Formula, Case, Functional, Remark, Result
short-circuited Mo(110)/HfO2(001)/Mo(110) capacitor with a polar Pca2_1 film, "8 cation planes thick, bcc Mo strained to fit the film, abrupt single-domain model, polarization counted from cubic fluorite, with 1/2 O removed for each outermost cation at its top interface", PBEsol on r²SCAN+rVV10 geometries, not checked against measurements, difference between the polarities in the two interfaces' mean electron barrier (polarized up minus down) -0.64 eV; energy difference between the polarities (polarized up minus down) 0.24 J/m²
short-circuited Pt(111)/wurtzite Al0.67Sc0.33N(0001)/Pt(111) capacitor, "8 cation planes thick, ordered alloy with zigzag chains of the rarer cation, fcc Pt strained to fit the film, abrupt single-domain model, with W in place of the metal of the electrode's first plane at its top interface", LDA on r²SCAN+rVV10 geometries, not checked against measurements; an electrode reconstructed, difference between the polarities in the two interfaces' mean electron barrier (polarized up minus down) 0.15 eV; energy difference between the polarities (polarized up minus down) 2.24 J/m²
polar tetragonal (P4mm) PbZr0.5Ti0.5O3(001) slab between the (001) faces of two short-circuited platinum electrodes, "16 cation planes thick, ending in (Zr,Ti)O2 below and PbO above, ordered alloy, fcc Pt strained to fit the film, abrupt single-domain model", RPBE on r²SCAN+rVV10 geometries, not checked against measurements, difference between the polarities in the two interfaces' mean electron barrier (polarized up minus down) -0.12 eV; energy difference between the polarities (polarized up minus down) -1.17 J/m²
"shorted metal/AlN/metal structure ((0001)-oriented wurtzite film, Ru(0001) electrodes)", "8 cation planes thick, hcp Ru strained to fit the film, abrupt single-domain model, with 1/3 H added for each outermost cation at its top interface", TASK on r²SCAN+rVV10 geometries, not checked against measurements; sensitive to the k-mesh, difference between the polarities in the two interfaces' mean electron barrier (polarized up minus down) -0.11 eV
a shorted capacitor of wurtzite Al0.67Sc0.33N (0001) between Ti-ended TiN(111) electrodes, "8 cation planes thick, ordered alloy with zigzag chains of the rarer cation, rock-salt TiN strained to fit the film, abrupt single-domain model, with Ru in place of the metal of the electrode's first plane at its top interface", r²SCAN+rVV10, not checked against measurements; the electrode is strained by up to 5.6%; an electrode reconstructed, difference between the polarities in the two interfaces' mean electron barrier (polarized up minus down) -0.47 eV; energy difference between the polarities (polarized up minus down) -1.83 J/m²; voltage on the top electrode that makes both polarities equally stable (to first order) 0.83 V
a shorted capacitor of polar (Pca21) HfO2 (001) between Ti-ended TiN(111) electrodes, "8 cation planes thick, rock-salt TiN strained to fit the film, abrupt single-domain model, polarization counted from cubic fluorite, with 1/2 O removed and 1/2 N added for each outermost cation at its top interface", RPBE on r²SCAN+rVV10 geometries, "not checked against measurements; a band edge is near the Fermi level in r2SCAN+rVV10, so carriers may spill into the film; electrons in the film probably pin an interface's barrier", difference between the polarities in the two interfaces' mean electron barrier (polarized up minus down) -0.72 eV
a shorted capacitor of polar (Pca21) Hf0.5Zr0.5O2 (001) between Ta-ended TaN(111) electrodes, "8 cation planes thick, ordered alloy, rock-salt TaN strained to fit the film, abrupt single-domain model, polarization counted from cubic fluorite, with 1/2 O removed and 1/2 N added for each outermost cation at its top interface", r²SCAN+rVV10, "not checked against measurements; an electrode reconstructed; a band edge is near the Fermi level in r2SCAN+rVV10, so carriers may spill into the film; electrons in the film probably pin an interface's barrier", difference between the polarities in the two interfaces' mean electron barrier (polarized up minus down) -1.04 eV
shorted capacitor of polar (Pca21) Hf0.5Zr0.5O2 (001) on Ti-ended TiN(111) and under Pd(111), "8 cation planes thick, ordered alloy, rock-salt TiN and fcc Pd strained to fit the film, abrupt single-domain model, polarization counted from cubic fluorite", r²SCAN+rVV10, not checked against measurements; the top electrode is strained by up to 5.4%, difference between the polarities in the two interfaces' mean electron barrier (polarized up minus down) 1.05 eV; energy difference between the polarities (polarized up minus down) -2.26 J/m²; voltage on the top electrode that makes both polarities equally stable (to first order) 2.03 V